DFT results

Formula	Symmetry	Functional	Result
HfAgZn	P-6m2	DFT-r2SCAN	interband part of Im ε(ω) at a photon energy of 0.5 eV 54; interband part of Im ε(ω) at a photon energy of 0.75 eV 34; interband part of Im ε(ω) at a photon energy of 1 eV 25; interband part of Im ε(ω) at a photon energy of 1.25 eV 28; interband part of Im ε(ω) at a photon energy of 1.5 eV 27; interband part of Im ε(ω) at a photon energy of 2 eV 22
Sr2Al3O6F	P-1	DFT-r2SCAN	mean Bader atomic volume of strontium 17.0 Å3; mean Bader atomic volume of aluminum 3.5 Å3; mean Bader atomic volume of oxygen 17.6 Å3; mean Bader atomic volume of fluorine 14.7 Å3
CsIn3F10	Pmma	DFT-r2SCAN	me* along b 0.44 m₀; effective electron mass in the a direction 0.49 m₀; electron mass parallel to the c-axis 0.50 m₀
KAs2F7	P2_1/c	r2SCAN+rVV10 shifted to the HSE06 gap	n(0) 1.55; ion-clamped dielectric constant 2.41; RI at 589 nm 1.57; optical birefringence (λ → ∞) 0.022; double refraction for 589 nm light 0.024; Abbe number 49
Hf(AsO4)F	C2/m	DFT-r2SCAN	theoretical band gap 5.50 eV
Mg4Sn5	I4/mmm	DFT-r2SCAN	electronic density of states at the Fermi level N(EF) 0.45 per eV per atom
Dy2VO5	P2_1/c	r2SCAN+U	principal EFG component Vzz at the V site -4.48 ×10²¹ V/m²; η of the EFG at V 0.53; magnitude of CQ(V) 5.63 MHz; highest-frequency V NQR line 1.17 MHz
PtCu2Zn8	Imm2	DFT-r2SCAN	interband part of Im ε(ω) at a photon energy of 0.5 eV 140; interband part of Im ε(ω) at a photon energy of 0.75 eV 61; interband part of Im ε(ω) at a photon energy of 1 eV 33; interband part of Im ε(ω) at a photon energy of 1.25 eV 20; interband part of Im ε(ω) at a photon energy of 1.5 eV 17; interband part of Im ε(ω) at a photon energy of 2 eV 18
Sr5Bi3H	I4/mcm	r2SCAN+rVV10	electron band mass 0.54 m₀
Rb2Pt3PuO12	R-3m	DFT-r2SCAN	μ0M 0.17 T; spin polarization ratio at the Fermi level -88 %
Ti6Ge2Sb	P-62m	DFT-r2SCAN	3d-projected local density of states at the Fermi level per eV per titanium atom 0.60; 4s-projected local density of states at the Fermi level per eV per germanium atom 0.004; 4p-projected local density of states at the Fermi level per eV per germanium atom 0.085; 5s-projected local density of states at the Fermi level per eV per antimony atom 0.009; 5p-projected local density of states at the Fermi level per eV per antimony atom 0.016
Sr3La4Se8	C2/m	r2SCAN+rVV10	4d-projected local density of states at the Fermi level per eV per strontium atom 0.26; 5d-projected local density of states at the Fermi level per eV per lanthanum atom 0.76; 4f-projected local density of states at the Fermi level per eV per lanthanum atom 0.11; 4p-projected local density of states at the Fermi level per eV per selenium atom 0.038